As vacancy with added H near the interface of Al2O3 on cation-terminated In0.5Ga0.5As(001), 7.9 Å into the In0.5Ga0.5As from interface 1, its upper cation-terminated (001) face against Al2O3 | HISS (remark: one site in one model; the same calculation in HSE06 missed its lab check) | +2/0 trap level above the In0.5Ga0.5As valence band edge: 0.29 eV
an As vacancy near the interface of pseudomorphic In0.5Ga0.5As on InP(001), 9.6 Å into the In0.5Ga0.5As from interface 2, at a site bonded to 2 Ga + 2 In | DFT-r2SCAN (remark: one site in one model; one charge is only metastable; the defect moves or rebonds away from this site; not converged with the cell's size; the same calculation in HSE06 missed its lab check) | -1/-3 trap level above the In0.5Ga0.5As valence band edge: 0.79 eV | -2/-3 trap level above the In0.5Ga0.5As valence band edge: 0.73 eV